Calculated properties

Crystal; Space group; Functional; Computed onset above band gap [eV]; Onset of direct absorption at 10 per μm [eV]; Direct absorption at 589 nm [per μm]; Efficiency of an ideal solar cell 0.5 μm thick by direct absorption [%]
NpLi5Se5; C2/m, No. 12; r²SCAN shifted to the HSE06 gap; 0.06; 1.16; 15; 28.7
GaCaSrGeN; P21/m, No. 11; r²SCAN shifted to the HSE06 gap; 1.00; 1.55; 31; 5.9
In2SiSe3; P-1; r²SCAN+rVV10 shifted to the HSE06 gap; 0.31; 1.78; 19; 23.2
Pd2CaF6; C2/c, No. 15; r²SCAN shifted to the HSE06 gap; 0.03; 3.16; 0.00; 7.2